DFT results

Within GGA-PBEsol, tetragonal NpPd$_{2}$Si$_{2}$ [I4/mmm] (remark: doubtful: the average over energy may be far from the value at the Fermi level itself, and can even change the other way) is found to have a DOS within ~0.4 eV of E$_{F}$ of 1.611 states/eV per atom.
Within GGA-PBEsol, monoclinic Hf$_{4}$Zn$_{2}$Cd$_{5}$ [P2/m] (on the lattice of Hf4Zn2In5) is found to have a DOS within ~0.4 eV of E$_{F}$ of 0.799 states/eV per atom.
Within HSE, orthorhombic MgCo$_{2}$AsP [Fmm2] (I4mm order) is found to have a DOS within ~0.4 eV of E$_{F}$ of 0.410 states/eV per atom.
GaB5P6 [P3m1] (+3% biaxial strain in the (10-10) plane) was studied in DFT-LDA, where its DOS within ~0.4 eV of E$_{F}$ equals 0.086 states/eV per atom.
Within GGA-PBEsol, monoclinic Ni$_{5}$CoCu$_{4}$Bi$_{2}$ [Cm] is found to have a DOS within ~0.4 eV of E$_{F}$ of 0.860 states/eV per atom, a spin polarisation near the Fermi level of -35.21 % and a largest on-site spin moment of 1.655 μB.
MnFe11Ir4 [Pm-3m] was studied in WC, where its DOS within ~0.4 eV of E$_{F}$ equals 0.960 states/eV per atom, its spin polarisation near the Fermi level equals 8.77 % and its largest on-site spin moment equals 2.835 μB.
trigonal ordered VSe$_{1.75}$S$_{0.25}$ [P3m1] (spins ferromagnetic) was studied in HSE06+D3(BJ), where its DOS within ~0.4 eV of E$_{F}$ equals 0.293 states/eV per atom, its spin polarisation near the Fermi level equals 47.52 % and its largest on-site spin moment equals 1.442 μB.
Within GGA-PBEsol, trigonal B$_{5}$AlP$_{5}$As [P3m1] (+3% uniaxial strain along [11-20]) is found to have a DOS within ~0.4 eV of E$_{F}$ of 0.081 states/eV per atom, a strain energy of 8.062 meV per atom and a σ$_{uniaxial}$ (tensile > 0) of 7.028 GPa.
La2Ag3Al [Fmmm] (+4.5% shear strain between [001] and [010]) was studied in HSE, where its DOS within ~0.4 eV of E$_{F}$ equals 0.648 states/eV per atom.
Within HSE, Sr4In3AuN4 [I4mm] (+1.5% biaxial strain in the (001) plane) is found to have a DOS within ~0.4 eV of E$_{F}$ of 0.205 states/eV per atom.
Within GGA-PBEsol, Ru2Ir9Co [P4/mmm] is found to have a DOS within ~0.4 eV of E$_{F}$ of 0.993 states/eV per atom and a spin polarisation near the Fermi level of -0.67 %.
trigonal Hf$_{2}$NbTe$_{6}$ [P$\bar{3}$1m] (P-31m order with 67% unlike pairs) was studied in HSE06+D3(BJ), where its DOS within ~0.4 eV of E$_{F}$ equals 0.375 states/eV per atom.
triclinic CoAg$_{2}$Sb$_{8}$ [P$\bar{1}$] was studied in DFT-LDA, where its DOS within ~0.4 eV of E$_{F}$ equals 0.478 states/eV per atom.
Within GGA-PBEsol, Ti8MgPdZn2 [I4/mmm] is found to have a DOS within ~0.4 eV of E$_{F}$ of 0.934 states/eV per atom, a polycrystalline shear modulus in the Voigt-Reuss-Hill approximation of 43.39 GPa, an aggregate Young's modulus Y (VRH) of 115.8 GPa, a stiffness matrix element C11 of 150.3 GPa, a stiffness matrix element C12 of 84.93 GPa and a stiffness matrix element C13 of 111.8 GPa.
Within TM, trigonal CdTiTeO$_{6}$ [P$\bar{3}$1m] is found to have a DOS within ~0.4 eV of E$_{F}$ of 0.396 states/eV per atom.
rhombohedral Hf$_{6}$Zn$_{7}$ [R$\bar{3}$m] was studied in TASK, where its DOS within ~0.4 eV of E$_{F}$ equals 0.713 states/eV per atom.